First-principles data

At the r²SCAN level, the bound O–vacancy pair, with the vacancy on the C site, in C1 V1 (Fm-3m) (O coordinated by 6 V) (remark: run without spin, though r2SCAN would give the crystal moments; rough, from a coarse k-mesh) shows an Ω_rel of 1.1 Å³.

At the r²SCAN level, La_Al in zincblende AlP (zero net charge) shows a La self-force constant (same in all directions) of 9.7 eV/Å².

At the r2SCAN+rVV10 level, tetragonal ZrO2 (P42/nmc) whose cation sites are 3.12% La and 3.12% Sc and whose O sites are 1.56% vacant for charge compensation (0 GPa, Zr30LaScO63 quasirandom supercell, single configuration) (remark: this method missed its lab check) shows an energy above the polar orthorhombic phase (Pca2_1) of 7.3 meV per formula unit.

According to HSE06-D3(BJ)//r2SCAN+rVV10, the reaction Si-H* + BCl3 → Si-Cl* + BHCl2 (ligand's swap with surface hydrogen) on Si(100)-(2×1):H (one H per dimer atom) (periodic cell with a 1.18 nm² cross section) (remark: not checked against measurements) has a forward barrier from the adsorbed state of 0.57 eV, an energy of the activated complex with the isolated reactants taken as zero of 0.21 eV, a back-reaction barrier from the surface-bound products of 0.65 eV and an overall activation energy (maximum energy increase from any state to any later state, including desorption) of 0.57 eV.

At the HSE06 on r2SCAN geometries level, an O atom (bonded to 3 Ga; 3.29 Å from the defect) at interstitial H (charge -1; as a hydroxyl; nearest metals Ga at 2.5 Å, Ga at 2.5 Å, Ga at 2.8 Å, Ga at 2.9 Å and Ga at 3.1 Å) in amorphous Ga2O3 (remark: such values missed their lab check; a learned potential made the glass; metals trap two of the electrons) shows a ¹⁷O NMR quadrupolar coupling parameter C_Q of 6.01 MHz.

At the HSE level, B on Si's site next to N on O's site in HfSiO4 (I41/amd) (charge +3, spin 1/2, about C1 symmetry, nucleus: Si with 4 O at 1.62 to 1.64 Å, 3.06 Å from the atom with the most spin) (remark: the isotropic part lacks core polarization) shows an isotropic ²⁹Si hyperfine parameter A_iso of 0.05 MHz and a ²⁹Si anisotropic HFCC A_aniso (A∥ = A_iso + 2A_aniso) of -0.47 MHz.

According to PBEsol on rescaled r2SCAN geometries, a free-standing [10-10] nanowire (d = 0.62 nm) of N1 Ta2 (P-3m1) (wire stoichiometry Ta8N4, 12 atoms in the 1D unit cell, temperature 300 K, axial current flow) (remark: not checked against measurements; another spin state competes) has a ballistic electrical conductance for a chemical potential shift of -0.2 eV of 0.702 G₀, a ballistic electrical conductance for a chemical potential shift of -0.1 eV of 2.46 G₀, a ballistic electrical conductance for a chemical potential shift of +0.1 eV of 3.72 G₀ and a ballistic electrical conductance for a chemical potential shift of +0.2 eV of 3.40 G₀.

According to r2SCAN on HSE06 geometries, a Tc substitutional on Ga in gallium(III) nitride (charge +1, spin 1/2, about Cs symmetry, nucleus: Ga with 4 N at 1.94 to 1.97 Å, 3.28 Å from the atom with the most spin, mean of 2 alike) (remark: the isotropic part lacks core polarization; in a test radical the isotropic part was over 25% off the all-electron value) has a ⁶⁹Ga isotropic hyperfine coupling of 1.57 MHz and a ⁶⁹Ga anisotropic hyperfine parameter b (A∥ = a + 2b) of 1.60 MHz.

According to r2SCAN on r2SCAN+rVV10 geometries, an F atom (bonded to 2 Hf of the surface; F-surface Hf 2.05 to 2.19 Å) of reacted ClF3 (split into ClF (on O) and 2 × F (on Hf)) on bare monoclinic HfO2(001) (coverage 0.95 per nm²) (remark: the surface is metastable, as it has a lower form; other products may be lower) has a Bader effective charge of fluorine in the ground state of -0.75 e, a Bader charge on F in the core-hole state, including the charge of the hole of -0.01 e and a Bader electrons gained by the adsorbate upon core-hole creation (overestimates the charge transfer) of 0.17.

At the RPBE at r2SCAN's lattice level, C_B in zincblende BN (charge +1, Td symmetry, atom: the defect's C, with 4 N as neighbours) shows a largest wavenumber from the one-atom partial Hessian (rest of the lattice frozen) of 943 cm-1.

According to harmonic transition-state theory on r2SCAN+rVV10//rev-vdW-DF2, the dissociation of adsorbed Si3H8 into adsorbed SiH3SiHSiH3 and H on the Cl-covered, Si-terminated NbSi2(10-12) surface (9.1 Cl nm⁻²) (simulation cell of 1.53 nm² in the surface plane) (remark: the same calculation in rev-vdW-DF2 missed its lab check on clean surfaces' barriers; the surface itself rearranges; the layer rearranges into a lower form than its reference; the layer rearranges into a higher form than its reference, and a lower one may exist; the layer has a lower arrangement that the search missed; the barrier may be too high, as the path starts above the reactants' lowest state; the search may have missed a lower arrangement of the layer; may include a further rebuilding of the surface) has a log10 of the site-normalized backward rate constant in s⁻¹ at unit coverages, 300 °C of -3.8.

According to harmonic transition-state theory on optB88-vdW//rev-vdW-DF2, the reaction HCHO* → CH2* + O* on Mo(110) precovered with 12.5 CO per nm² (1.12 nm² cell) (remark: the same calculation in rev-vdW-DF2 missed its lab check on clean surfaces' barriers) has a log10 of the forward rate constant in s⁻¹ at 200 °C of 4.0, a log10 of the forward rate constant in s⁻¹ at 300 °C of 5.6, a log10 of the forward rate constant in s⁻¹ at 400 °C of 6.8 and a log10 of the site-normalized backward rate constant in s⁻¹ at unit coverages, 300 °C of -5.1.

According to DFT-LDA, a bilayer of GaSe-type Ga2SeTe (Se-Ga-Ga-Te from the bottom) on SnSe2 sliding from AbC AbbA to AbC BccB stacking (site order bottom to top, uppercase = anion, coherently strained layers) (remark: not checked against measurements; rough, as the gap is nearly or fully closed; the LDA lacks long-range dispersion) has an interlayer binding energy (in AbC AbbA stacking) of 11.71 meV/Å².

According to HSE, an interstitial F defect in the near-interface region of model 2 of the SiO2/Si(001) stack (1.3 Å into Si, measured from interface 1, 2 Si bonds (q = +1), 1 Si bonds (q = -1)) (remark: one site in one model; a metastable level; includes a wider rearrangement of the stack; its rebonding leaves an atom further out short of a bond; the defect moves or rebonds away from this site; its depth differs with its charge; this method missed its lab check; includes rebonding) has a vertical charge transition level above the Si VBM (charge 0 → -1) of 1.31 eV, a Franck-Condon shift in the final state of the 0 → -1 charge transition of 0.87 eV and a mass-weighted structural difference between the equilibrium geometries in charge states 0 and -1 of 21.8 amu^½ Å.

According to RPBE on rescaled r2SCAN geometries, interstitial H paired with Mn substituting for Ru in Ru (P63/mmc) (96-site cell, d_pair = 3.30 Å, 3 host neighbors in common, CN(H–Ru) = 6) (remark: not checked against measurements; the functionals find different magnetic states) has a binding energy (positive for attraction) of 0.023 eV.

According to r²SCAN, C1 Si1 (P63mc) (wurtzite phase, under pure shear stress on the (0001) plane in the [2-1-10] direction) has a shear force per unit deformed area at 1.4% shear strain of 2.32 GPa, a shear force per unit deformed area at 3.5% shear strain of 5.78 GPa, a shear force per unit deformed area at 7% shear strain of 11.4 GPa, a shear force per unit deformed area at 10.5% shear strain of 16.7 GPa, a shear force per unit deformed area at 14% shear strain of 21.6 GPa and a shear force per unit deformed area at 17.5% shear strain of 25.9 GPa.

At the r²SCAN level, O interstitial near the amorphous Al2O3/amorphous InGa3Zn2O8 interface (distance to interface 1 = 3.6 Å, in a-Al2O3, local coordination 1 Al + 1 O at q = +1, 4 Al at q = -2) (remark: one site in one model; one charge is only metastable; the glass itself may hold the carrier; the same calculation in HSE06 missed its lab check) shows a +1/0 trap level above the valence band edge of amorphous InGa3Zn2O8 of 0.09 eV.

At the r2SCAN-D4//ωB97X-D3(BJ) level, the gas-phase abstraction Cu(P(CH3)3)(acac) + NH2 → Cu(CH3C(O)CHC(CH2)O)(P(CH3)3) + NH3 (acac: acetylacetonate) (remark: the same calculation in ωB97M-V missed its lab check on activation energies) shows an enthalpy of the doublet transition state relative to the separated reactants at 298 K of 1.6 kJ/mol.

At the CCSD(T) with measured sublimation enthalpies level, the reaction Ir(hfac)(CO)2(g) + 5/2 H2(g) + 5 O2(g) → Ir(s) + 7 CO2(g) + 6 HF(g) (hfac: hexafluoroacetylacetonate) shows an enthalpy of reaction at 298 K of -25.70 eV.

At the r²SCAN level, an O atom (bonded to 2 Ga and 1 Zn; 3.83 Å from the defect) at an O vacancy holding one H (charge +1; as H on metal; the missing O was bonded to 3 Ga; nearest metals Ga at 1.8 Å, Ga at 1.9 Å, Ga at 2.8 Å, Ga at 3.5 Å and Ga at 3.7 Å) in amorphous gallium zinc oxide with an atomic Ga:Zn ratio of 2:1 (remark: not checked against measurements; a learned potential made the glass; includes a lasting rearrangement of the glass; without the cell's charged background, about 0.2 eV higher per unit of positive charge; with the core hole its sign may differ) shows an initial-state O 1s core-level shift (CLS) from the mean O binding energy in the defect-free film of -0.20 eV and an O 1s binding energy shift in the initial-state approximation, relative to the same atom without the defect of 0.02 eV.

According to RPBE ΔSCF on r2SCAN+rVV10 geometries, a Ge atom (bonded to 4 Co of the surface) of reacted GeCl4 (split into Ge (on Co) and 4 × Cl (on Co)) on bare Co(0001) surface (θ = 1.19 nm⁻²) (remark: not checked against measurements; a 3p hole stands in for the 3d one; other products may be lower) has a Ge 3d5/2 BE shift from Ge with 4 bonded Cl neighbors in GeCl4 vapor (WF of the adsorbate-free surface added) of -5.79 eV.

According to r²SCAN, H_i in a-In-Sn-Zn-O (In:Sn:Zn = 3:1:2) (Zn–H–Zn bridge in charge state -1, bonds of 1.67 and 1.74 Å, min. H···O separation 2.71 Å) (remark: a learned potential made the glass; this method's wavenumbers just missed their lab check) has a frequency of the highest harmonic H mode of 1389 cm-1 and a Bader charge of H of -0.42 e.

According to PW6B95-D3(BJ)//ωB97X-D3(BJ), Cl + Al(C2H5)3 → HCl + Al(CH3CH)(C2H5)2 (abstraction, gas phase) has a H(products) − H(reactants) at 298 K of -47.3 kJ/mol.

At the HSE06 ΔSCF on r2SCAN geometries level, a Zn atom (with a share of the trapped electrons; neighbours O at 1.92, 2.00 and 2.02 Å; nearest metal Zn at 2.41 Å; 1.82 Å from the defect) at an O vacancy with one H 3.7 Å away (charge -1; as H on metal; the missing O was bonded to 1 In and 2 Zn; the metals nearest to the vacant site are Zn at 1.7 Å, In at 1.8 Å, Zn at 1.8 Å, Zn at 3.0 Å and In at 3.4 Å) in amorphous indium zinc oxide with an atomic In:Zn ratio of 2:1 (remark: not checked against measurements; a learned potential made the glass; it may ionize in a larger cell; metals trap two of the electrons, and in HSE06 such forms are almost never as stable as charge +1; without the cell's charged background, about 0.2 eV higher per unit of positive charge) shows a Zn 2p core-level binding energy shift relative to the Zn average in the defect-free film of -0.53 eV.

According to LAK on r2SCAN geometries, CdTe (F-43m) at a substitutional Al doping level of 4.5×10²⁰ cm⁻³ (Cd-site dopant fraction x = 3.12%) (periodic dopant array, charge state q = 0, cell fixed to the undoped r2SCAN+rVV10 lattice, no SOC) (remark: the same calculation in HSE06 missed its lab check; the sampled k-points may miss some valleys) has a Fermi level with the valence band maximum set to zero of 2.335 eV, an absorption-edge blueshift of 1.037 eV, an electron Drude effective mass of 0.368 mₑ and a bare plasma frequency ω_p of 1.30 eV.

At the ωB97X-D3(BJ) level, the gas-phase ligand exchange Ni(tmeda)Cl2 + SiH(CH3)3 → NiH(tmeda)Cl + SiCl(CH3)3 (tmeda: tetramethylethylenediamine) (remark: a ground state's spin is unsure) shows a new Ni–H bond length in the first product of 1.56 angstrom, a first-product Mayer bond order for the newly created Ni–H bond of 0.90 and a q_Ni (Hirshfeld, product 1) of 0.18 e.

According to LAK on r2SCAN geometries, an O atom (bonded to 3 Ga and 1 Zn; to 2 Ga and 1 Zn without the defect; 2.70 Å from the defect) at interstitial H (charge -1; as a hydroxyl; nearest metals Zn at 2.5 Å, In at 2.6 Å, In at 2.8 Å, In at 2.9 Å and In at 3.3 Å) in a-InGaZnO (In:Ga:Zn = 10:1:1) (remark: such values missed their lab check; a learned potential made the glass; it may ionize in a larger cell; metals trap two of the electrons, and in HSE06 such forms are almost never as stable as charge +1) has a ¹⁷O NMR quadrupolar coupling parameter C_Q of -3.52 MHz.

According to r2SCAN-D4//ωB97X-D3(BJ), the product adduct in the gas-phase ligand-exchange reaction of SiHCl2CH2CH3 with Zn(C2H5)2 to give SiHCl(CH2CH3)2 and Zn(C2H5)Cl (S = 0) (remark: not checked against measurements) has an enthalpy change from the free reactants at 298 K of -101.5 kJ/mol.

At the LAK with a full core hole on r2SCAN geometries level, an O atom (neighbours Zn at 1.94 Å (which has 4 O), Zn at 1.97 Å (4 O), Zn at 2.00 Å (4 O), In at 2.24 Å (6 O)) in amorphous indium zinc oxide with an atomic In:Zn ratio of 1:2 (defect-free, melt-quenched sample 5, broadened by 1 eV, energy scale aligned to the experimental peak of ZnO) (remark: such values missed their lab check; a learned potential made the glass) shows an O K-edge XANES onset energy at σ = 0.25 Mb of 531.96 eV, a centroid energy of the O K-edge absorption spectrum between 528 and 548 eV of 538.39 eV, an O K-edge XAS peak position (1st of 2 peaks) of 534.4 eV and a position of the 2nd of 2 oxygen K-edge absorption peaks of 541.0 eV.

At the r2SCAN+rVV10 level, the reaction O-H* + (O)2HfCl2* → (O)3HfCl* + HCl (later ligand exchange; following O-H* + HfCl4 → O-HfCl3* + HCl and then O-H* + O-HfCl3* → (O)2HfCl2* + HCl; the grafted Hf is bonded to two O and one OH of the surface) on hydroxylated alpha-Al2O3 (0001) surface with 15.3 bridging OH groups per square nanometre (1.37 nm² slab cell) (remark: this method missed its lab check on barriers; a lower path may exist; may be largely strain; the saddle may be that of another motion) shows an activation barrier of 2.03 eV and a reverse activation energy from an intermediate of 0.08 eV.

According to transition-state theory with Eckart tunneling on PW6B95-D3(BJ)//ωB97X-D3(BJ) (ωB97X-V for some structures), the gas-phase protolysis WHBr4 + H2 → WH2Br3 + HBr (remark: the same calculation in ωB97M-V missed its lab check on rates; strong spin-orbit coupling is left out) has a log₁₀[k_∞(100 °C)/(cm³ molec⁻¹ s⁻¹)] of -24.5, a log₁₀[k_∞(200 °C)/(cm³ molec⁻¹ s⁻¹)] of -21.8, a log₁₀[k_∞(300 °C)/(cm³ molec⁻¹ s⁻¹)] of -20.0 and a log₁₀[k_∞(400 °C)/(cm³ molec⁻¹ s⁻¹)] of -18.7.

At the B3LYP-D4/C-PCM level, the aqueous cleavage of the Si-O bond of SiF3-OGa(OH)2(H2O) (a cluster model of a silicate of Ga) by H3PO4 (3 further explicit waters, etchant at 1 mol/L, associative path) (remark: this method missed its lab check; the metal has fewer neighbors than in many solids, so may react far more easily than its film; the metal may hold too few waters; forms with a further bridge, which can be much lower, were left out) shows a G(top) − G(bottom) at 25 °C for the two points that set the ωB97M-V barrier of 36.0 kJ/mol.